First-principles data

According to DFT-PBEsol, diffusion of the pair of substitutional S and a vacancy on Ru sites along the coincidence interface of RuAl(110) with Ti(0001) (10:18 surface unit cells, twist angle 5.3°, in-plane strain in Ti of -2.2% and -4.2%) (remark: the same calculation in r2SCAN missed its lab check; an idealized interface; metastable, as the host can rebuild around the defect; a path might leave an antisite behind; the defect's lowest form includes an antisite, and might come apart) has a minimum migration barrier over directions, relative to the bulk value of 1.19 eV and a migration barrier in the easiest direction minus the bulk's, plus the segregation energy of 0.11 eV. At the RPBE level, diffusion of the interstitial F along the coincidence interface of Si-terminated CoSi2(111) with β-Si3N4(0001) (matched at 4:1 surface cells, rotated by 0°, Si3N4 strained by -1.2% and -1.2%) (remark: the same calculation in r2SCAN missed its lab check; an idealized interface; some host atoms leave their sites in the lowest form; depends on the coverage, as the cell is narrow) shows a minimum migration barrier over directions, relative to the bulk value of -0.05 eV and a migration barrier in the easiest direction minus the bulk's, plus the segregation energy of -1.65 eV. According to DFT-PBEsol, diffusion of the pair of substitutional Cl and a vacancy on N sites along the (10-12) twin boundary in WC-type TaN (remark: not checked against measurements; not relaxed in its magnetic state) has a minimum migration barrier over directions, relative to the bulk value of -0.28 eV and a migration barrier in the easiest direction minus the bulk's, plus the segregation energy of -4.63 eV.